1. MgCd3STe3 in R3m: DFT (PBEsol) enthalpy of formation -0.52 eV atom⁻¹
2. Ta2WTiC4 in Cmmm: OFR2 (remark: doubtful: it includes the strain energy of another functional's geometry) enthalpy of formation -0.63 eV atom⁻¹
3. EuSrSb2As2 in Pm: DFT (PBEsol) enthalpy of formation -0.82 eV atom⁻¹
4. Sn2La in P-3m1, #164: SG4 enthalpy of formation -0.65 eV atom⁻¹
5. Au2SiS3 in Cmc21, #36: MACE-MPA-0+D3(BJ) (machine-learned potential) (remark: doubtful: it relaxed to a cell whose proportions differ from the given one's by over 8%) enthalpy of formation -0.36 eV atom⁻¹
6. Ga2Te3 in I41md, #109: r2SCAN+D3(BJ) (remark: doubtful: it includes the strain energy of another functional's geometry) enthalpy of formation -0.36 eV atom⁻¹; vs expt.: Ga2Te3 (F-43m): formation enthalpy -193 kJ/mol (298 K, calorimetry)
7. beta-cristobalite AlPO4: r2SCAN-L enthalpy of formation -2.69 eV atom⁻¹; vs expt.: AlPO4 (hexagonal, P3121): formation enthalpy -1733 kJ/mol (298 K)
8. SrBa3N4Cl2 in P1, #1: PET-OMAD-S (machine-learned potential) enthalpy of formation -1.30 eV atom⁻¹